6H-ZnSe [P63mc], Al-for-Zn substitution (site 1 of 3), on 1 of 18 sublattice sites by DFT-PBEsol → a-axis lattice constant 4.017 Å, lattice constant c 19.43 Å, ⟨d⟩ from the doped site to its 4 NNs 2.430 Å, ΔV/V (per-atom volumes) 1.249 %